Calculated properties

rev-vdW-DF2//r2SCAN+rVV10 gives the reaction MoO2Cl2 → MoOCl2* + O* on H-terminated Ru(0001) with one H atom in every fcc hollow (lateral cell area: 1.01 nm²) (remark: r2SCAN+rVV10 missed its lab check on barriers) a surface reaction barrier starting from the adsorbed state of 1.03 eV and a TS energy relative to separated reactants of 0.66 eV.

HSE06-D3(BJ)//r2SCAN+rVV10 gives the etch step (*O)SiF3 + COF2(g) → *OCOF + SiF4(g) (COF2 breaking the last Si-O back bond; once the site has reacted with 1 HF) on a-SiO2 with 4.1 F atoms/nm² (Si site with initial Si-F bond lengths of 1.56, 1.57 and 1.57 Å and Si-O of 1.61 Å, cleavage of the 1.61 Å bond, 1.45 nm² surface cell) (remark: r2SCAN+rVV10 missed its lab check on barriers; one patch of a glass that a learned potential made; one site of one small amorphous model; the surface is metastable, as it has a lower form) an E_act (adsorbed reactants → TS) of 1.44 eV, a barrier height relative to the separated reactants of 1.25 eV, an E_a,rev (from adsorbed products) of 1.91 eV and an overall reaction barrier, taken as the greatest climb from any state to a later one on the energy profile including desorption of 1.44 eV.

rev-vdW-DF2//r2SCAN+rVV10 gives the reaction Co(CO)3(NO) → Co(CO)2(NO)* + CO on non-crystalline Si3N4 with 4.3 surface NH2 and 4.3 surface NH per square nanometer (lateral cell area: 1.16 nm²) (remark: r2SCAN+rVV10 missed its lab check on barriers; its edge-sharing tetrahedra may be unusually reactive; one patch of a glass that a learned potential made; the adsorbed and transition states count from slightly different forms of the surface; the slab has a lower form) a surface reaction barrier starting from the adsorbed state of 1.03 eV.

r2SCAN on r2SCAN+rVV10 geometries gives the reaction P-O + NH3 → P-NH2 + H-O of one molecule with one P-O bond in BPSG with an atomic ratio B:P:Si = 3:2:14 (modeled as Si28B6P4O75) (at the bond with the most stable TS found) (remark: barely checked against measurements; the glass is a bond-switching model; probably about 0.2 eV too low, to judge by coupled cluster on molecules; includes the molecule's move from another atom, where it may react more easily) a barrier to reaction from the molecule's energetically most favourable state beside the bond of 1.95 eV.

ωB97M-V//r2SCAN+rVV10 predicts that the reaction Si-H* + Si2Cl6 → Si-Si(SiCl3)Cl2* + HCl on Si(100)-2×1:H, with a single H on every dimer atom (lateral cell area: 1.18 nm²) (remark: r2SCAN+rVV10 missed its lab check on barriers) has a surface reaction barrier starting from the adsorbed state of 2.10 eV and a TS energy relative to separated reactants of 1.45 eV.

r2SCAN+rVV10 predicts that the reaction Si-O + NH3 → Si-NH2 + H-O of one molecule with one Si-O bond in amorphous Al2SiO5 (at one 1.66 Å bond picked as typical, with the attacked Si bonded to 4 O, and the leaving O to 1 Si and 2 Al at angles of 106° and 116° to the bond) (remark: barely checked against measurements; a learned potential made the glass; other bonds change too; probably about 0.2 eV too low, to judge by coupled cluster on molecules; the search is unsure in glasses with a metal; includes the molecule's move from another atom, where it may react more easily; the attacked bond doesn't fully break) has a barrier to reaction from the molecule's energetically most favourable state beside the bond of 2.75 eV.

rev-vdW-DF2//r2SCAN+rVV10 predicts that the reaction Mo(C6H6)2 → C12H11Mo* + H* (by C-H scission) at a full inhibitor layer of acetic acid (bound by AcOH → C2H3O* + O* + ½ H2; 3.9 per nm²) on bare molybdenum(110) (lateral cell area: 1.54 nm²) (remark: not checked against measurements; the top may be a constrained point on the way into the layer) has a surface reaction barrier starting from the adsorbed state of 2.63 eV.

rev-vdW-DF2//r2SCAN+rVV10 gives the reaction Ru(acac)2(CO)2 → Ru(acac)(CO)2* + acac* (Ru(acac)2(CO)2 = bis(acetylacetonato)dicarbonylruthenium) on Cu2O(100) with 5.6 bridging OH per nm² (a model of copper's native oxide) (1.43 nm² cell) (remark: r2SCAN+rVV10 missed its lab check on barriers; a lower path may exist) a surface reaction barrier starting from the adsorbed state of 1.23 eV and a TS energy relative to separated reactants of 0.38 eV.

ωB97M-V//r2SCAN+rVV10 predicts that the reaction SiHCl3(g) → SiHCl2* + Cl* (dissociative adsorption; SiHCl2 goes to the C atom and Cl to the Si atom) at the two atoms of one dimer (bare Si and bare C) on otherwise H-covered Si(001)-2×1 (2.36 nm² cell) (remark: r2SCAN+rVV10 missed its lab check on barriers) has a barrier height referenced to the adsorbed state of 0.22 eV, a transition state energy with respect to the isolated reactants of -0.29 eV, a reverse barrier of 2.53 eV and an energetic span δE, max(E_j − E_i) with state j after state i of 0.22 eV.

RPBE//r2SCAN+rVV10 gives the reaction SiH2* → SiH* + H* (decomposition of an adsorbed fragment; the group's H moves to a surface Ge atom that is bonded to its site) bridging neighbouring atoms of two dimers in one row (Ge and Ge) on clean Ge(001)-(2×1) apart from the reaction site (2.56 nm² slab cell) (remark: r2SCAN+rVV10 missed its lab check on barriers) an energy barrier of 1.13 eV and a reverse barrier of 0.64 eV.

r2SCAN+rVV10 gives the reaction MoOCl4 → MoOCl3* + Cl* (dissociative adsorption) on adsorbate-free Cu(111) (0.88 nm² slab cell) (remark: this method missed its lab check on barriers; a higher saddle may lie on the way; the saddle covers only a later part of the step) an E_a (relative to the path's starting point) of 0.01 eV, a transition state energy with respect to the isolated reactants of -3.09 eV and a reverse barrier of 0.08 eV.

r2SCAN+rVV10 gives the reaction Si-H + H2O → Si-OH + H2 of one molecule with one Si-H bond in a-Si:H with C_H = 10 at.% (simulation cell: H12Si108) (at the bond with the most stable TS found) (remark: barely checked against measurements; a learned potential made the glass; probably about 0.2 eV too low, to judge by coupled cluster on molecules) a barrier to reaction from the molecule's energetically most favourable state beside the bond of 1.61 eV.

r2SCAN+rVV10 predicts that the reaction O-H* + ZrCl4 → O-ZrCl3* + HCl (first ligand exchange) on hydroxylated monoclinic HfO2(001), with 7.6 bridging OH per nm² (1.06 nm² cell) (remark: this method missed its lab check on barriers; a higher saddle may lie on the way; a lower path may exist) has an E_act (adsorbed reactants → TS) of 1.25 eV, an E_TS relative to the separated reactants of -1.63 eV, an activation barrier for the reverse reaction, starting from the adsorbed products of 0.54 eV and an overall barrier for reaction and desorption, taken as the largest uphill energy difference from any earlier to any later state of 1.37 eV.

HSE06-D3(BJ)//r2SCAN+rVV10 predicts that the reaction Si3H8(g) → Si2H5* + SiH3* (dissociative adsorption; Si2H5 goes to the Si atom and SiH3 to the Ge atom) at neighbouring atoms of two dimers in one row (bare Si and bare Ge) on otherwise H-covered Si(001)-2×1 (2.36 nm² cell) (remark: r2SCAN+rVV10 missed its lab check on barriers; a lower path may exist) has a barrier height referenced to the adsorbed state of 0.37 eV, a transition state energy with respect to the isolated reactants of -0.52 eV, a reverse barrier of 2.31 eV and an energetic span δE, max(E_j − E_i) with state j after state i of 0.37 eV.

rev-vdW-DF2//r2SCAN+rVV10 gives the etch step *IrO + *O → IrO2(g) (the Ir is an adatom, and takes O from the terrace) on Ir(111) with 8.8 O per nm² on its terrace (1.02 nm² cell) (remark: not checked against measurements; a higher saddle may lie on the way) a reaction barrier of 0.23 eV.

ωB97M-V//r2SCAN+rVV10 predicts that the reaction MoOCl4 → MoOCl3* + Cl* (with one of the surface's O pulled off it and onto the Mo) on amorphous Ta2O5 with 4.7 OH/nm² (lateral cell area: 1.27 nm²) (remark: r2SCAN+rVV10 missed its lab check on barriers; a lower path may exist; includes a surface proton's move; one patch of a glass that a learned potential made; the slab has a lower form) has a surface reaction barrier starting from the adsorbed state of 0.33 eV.

r2SCAN+rVV10 gives the reaction SiMe3(NMe2) → SiMe3* + NMe2* (dissociative adsorption) on bare RuO2(110) (1.18 nm² cell) (remark: this method missed its lab check on barriers; a higher saddle may lie on the way; r2SCAN+rVV10's magnetism here may be an artefact) a barrier height referenced to the adsorbed state of 0.95 eV, a transition state energy with respect to the isolated reactants of -0.88 eV, a reverse barrier of 2.43 eV and an energetic span δE, max(E_j − E_i) with state j after state i of 0.95 eV.

rev-vdW-DF2//r2SCAN+rVV10 predicts that the reaction Si (adatom) + Ga (top layer) → Si (top layer) + Ga (adatom) (an adatom's exchange into the top layer) on clean (110) surface of GaP (1.25 nm² slab cell) (remark: not checked against measurements) has an energy barrier of 0.51 eV, a reverse barrier of 1.59 eV and an energetic span δE, max(E_j − E_i) with state j after state i of 0.55 eV.

optB88-vdW//r2SCAN+rVV10 predicts that the reaction HfCpCl3 → C5H4Cl3Hf* + H* (by C-H scission; HfCpCl3 = trichloro(cyclopentadienyl)hafnium) on bare tungsten(110) (lateral cell area: 1.13 nm²) (remark: r2SCAN+rVV10 missed its lab check on barriers; a lower path may exist; the adsorbed molecule has a nearly broken bond) has a surface reaction barrier starting from the adsorbed state of 0.53 eV.

r2SCAN+rVV10 gives the reaction Hacac → C5H7O2* + H* (Hacac = acetylacetone (enol)) on AlN(0001) with 3/4 ML NH2 and 1/4 ML NH3 on the top-layer Al atoms (lateral cell area: 1.00 nm²) (remark: this method missed its lab check on barriers; from a constrained structure, not a true saddle; the polar slab has an unscreened field) a surface reaction barrier starting from the adsorbed state of 0.60 eV and a TS energy relative to separated reactants of -0.03 eV.

rev-vdW-DF2//r2SCAN+rVV10 gives the reaction MoCp2H2 → C10H11Mo* + H* (by C-H scission; MoCp2H2 = bis(cyclopentadienyl)dihydridomolybdenum) on bare platinum(111) (lateral cell area: 1.07 nm²) (remark: r2SCAN+rVV10 missed its lab check on barriers; its electronic state is in doubt; the adsorbed molecule has a nearly broken bond) a surface reaction barrier starting from the adsorbed state of 0.74 eV.

rev-vdW-DF2//r2SCAN+rVV10 gives the reaction OH* + APTES → C9H22NO3Si* + H2O (APTES = (3-aminopropyl)triethoxysilane) on amorphous Al2O3 with 7.2 OH per nm² (1.11 nm² cell) (remark: r2SCAN+rVV10 missed its lab check on barriers; a lower path may exist; crowded by its periodic images; one patch of a glass that a learned potential made; the slab has a lower form) a surface reaction barrier starting from the adsorbed state of 1.57 eV and a TS energy relative to separated reactants of -0.51 eV.

ωB97M-V//r2SCAN+rVV10 predicts that the reaction H* + H* → H2(g) (recombinative desorption) at two top atoms that surface each other across a trough (Ga-H and As-H) on otherwise clean GaAs(110) surface (1.35 nm² slab cell) (remark: r2SCAN+rVV10 missed its lab check on barriers) has an energy barrier of 1.02 eV and an E_a,rev (from adsorbed products) of 1.32 eV.

rev-vdW-DF2//r2SCAN+rVV10 predicts that the reaction MoCl5 → MoCl4* + Cl* at a full inhibitor layer of bis(dimethylamino)dimethylsilane (bound by SiMe2(NMe2)2 → SiC6H17N2* + ½ H2; 0.7 per nm²) on bare cobalt(0001) (lateral cell area: 1.47 nm²) (remark: not checked against measurements; its electronic state is in doubt; other bonds change too) has a surface reaction barrier starting from the adsorbed state of -0.06 eV.